compound & space group & system & method & result \\
\hline
Pt3Ca2Si & No. 166 & - & PBEsol+SOC & rms Fermi velocity 0.51 ×10⁶ m/s; logarithmic average phonon frequency ω_log 15 meV; coupling-weighted RMS phonon energy 20 meV; EPC constant λ × second moment of the phonon energy ⟨ω²⟩ 170 meV²; phonon energy at which the cumulative electron-phonon coupling λ(ω) reaches half its total 16 meV; phonon cutoff energy 41 meV \\
Ga2Te5 & C2/m & - & r2SCAN+rVV10 & largest phonon frequency in the Brillouin zone 253 cm⁻¹; average phonon wavenumber 114 cm⁻¹; Debye temperature Θ_D based on the mean phonon frequency ⟨ω⟩ 219 K; largest gap in the phonon spectrum 18 cm⁻¹; zero-point vibrational energy 21.3 meV/atom; c_v at 298 K 0.218 J g⁻¹ K⁻¹ \\
Zn13Ca & No. 226 & - & r2SCAN & largest phonon frequency in the Brillouin zone 238 cm⁻¹; average phonon wavenumber 142 cm⁻¹; Debye temperature Θ_D based on the mean phonon frequency ⟨ω⟩ 272 K; largest gap in the phonon spectrum 0 cm⁻¹; zero-point vibrational energy 26.3 meV/atom; c_v at 298 K 0.376 J g⁻¹ K⁻¹ \\
MgI2O6 & No. 4 & - & r2SCAN & calculated E_g^dir (with SOC) 4.07 eV \\
hexagonal Ge2Sb2Te5 & - & - & r2SCAN+rVV10 & rms atomic displacement of germanium per Cartesian direction at 0 K 0.050 Å; rms atomic displacement of antimony per Cartesian direction at 0 K 0.044 Å; rms atomic displacement of tellurium per Cartesian direction at 0 K 0.042 Å \\
Ca2Ba2Sb2O & No. 139 & T = 300 K & r2SCAN+rVV10 & wavenumber below which vibrational modes carry 50% of the heat current 44 cm⁻¹; wavenumber below which vibrational modes carry 90% of the heat current 153 cm⁻¹ \\
V4CaO8 & No. 8 & - & r2SCAN+U & calculated E_g 0.37 eV \\
SrSn2O3 & Pcca & holes & r2SCAN+SOC & absolute Seebeck coefficient S(T = 300 K) at doping level N = 1e+18 cm⁻³ 649 uV/K; absolute Seebeck coefficient S(T = 300 K) at doping level N = 1e+19 cm⁻³ 452 uV/K; absolute Seebeck coefficient S(T = 300 K) at doping level N = 1e+20 cm⁻³ 265 uV/K; absolute Seebeck coefficient S(T = 300 K) at doping level N = 1e+21 cm⁻³ 110 uV/K \\